Computed values

P21 HfZrO4(001) on I4/mmm WSi2(001) was studied in r²SCAN+rVV10 (remark: this method missed its lab check), where its bulk static dielectric constant of the film material along the film normal equals 19.9 and its bulk high-frequency dielectric constant of the film material along the film normal equals 4.82.

Cmce BaB2Se6(001) on P-3m1 Sm2O2S(0001) was studied in r²SCAN+rVV10 with HSE06 band edges (remark: 4f levels left out), where its valence-band edge of BaB2Se6 above that of Sm2O2S equals 0.60 eV and its conduction-band edge of BaB2Se6 above that of Sm2O2S equals -0.74 eV.

Within r²SCAN+rVV10 with HSE06 band edges, C2/c LuNbO4(110) on Fm-3m CsH(100) is found to have a valence-band edge of LuNbO4 above that of CsH of -1.52 eV and a conduction-band edge of LuNbO4 above that of CsH of 0.46 eV.

a Sb(0001) [R-3m]/GdNbO4(010) [C2/c] stack was studied in r²SCAN+rVV10 with HSE06 band edges (remark: this method failed a lab check: a barrier's change between two metals on one substrate; 4f levels left out), where its n-type Schottky barrier height equals 1.30 eV and its p-type Schottky barrier height equals 3.89 eV.

Cl as an interstitial at the interface of C54-TiSi2(010) on Si(001) (1.35×10¹⁴ per cm²) was studied in r2SCAN (remark: another sort of site lies lower; a lone dopant may differ; an idealized interface; this method failed its lab check), where its Schottky barrier height for electrons equals 0.22 eV and its SBH for holes equals 0.56 eV.

Within r2SCAN, crystalline TiVN2 deposited on a-HfSiO4, with 4.5 interfacial O atoms per nm² (remark: a learned potential made the glass; this method failed its lab check) is found to have an EWF of 5.780 eV.

the AlN(000-1)–Mo2N interface was studied in r²SCAN with HSE06 band edges (remark: this method failed its lab check), where its n-type Schottky barrier height equals 3.07 eV and its p-type Schottky barrier height equals 2.53 eV.

largely disordered Zr3Ru deposited on a-HfSiO4, with 2 interfacial O atoms per nm² was studied in r2SCAN (remark: a learned potential made the glass), where its vacuum work function of the separated metal slab equals 3.439 eV and its work of separation W_sep without relaxation equals 2.936 J/m^2.

a film of NbB2(10-11) [P6/mmm] on RbH(100) [Fm-3m] was studied in r²SCAN+rVV10, where its shortest film–substrate distance equals 1.94 Å and its interfacial dipole equals 3.84 eV.

largely disordered Al deposited on a-ZrO2, with 7 interfacial O atoms per nm² was studied in r2SCAN (remark: a learned potential made the glass), where its vacuum work function of the separated metal slab equals 4.446 eV.

Within r²SCAN+rVV10, Rh(111) on MgO(110) (rock salt structure) is found to have an equilibrium interface separation deq of 2.18 Å.

Within a dielectric-dependent hybrid + spin-orbit coupling, the PbSnO3/Ag0.5K0.5NbO3 heterojunction, strained to Ag0.5K0.5NbO3 (001) is found to have a valence-band edge of PbSnO3 above that of Ag0.5K0.5NbO3 of 0.199 eV, a calculated Eg(PbSnO3) of 3.217 eV and a calculated Eg(K0.5Ag0.5NbO3) of 2.731 eV.